DFT results

- SiH₂Cl on F-precovered (12.3 F/nm²) Ru/Si-terminated CsCl-type RuSi(110), slab cell with a surface area of 0.97 nm²: rev-vdW-DF2 (remark: the surface itself rearranges; the layer rearranges into a lower form than its reference; an adsorbed state may be short-lived; the layer has a lower arrangement that the search missed; may include a further rebuilding of the surface) d_min(Si–Ru), adsorbate Si to surface Ru 2.36 angstrom, d_min(H–Ru), adsorbate H to surface Ru 1.67 angstrom, longest Si-H bond length in the adsorbate 1.78 angstrom, intra-adsorbate Si–Cl bond length 2.09 angstrom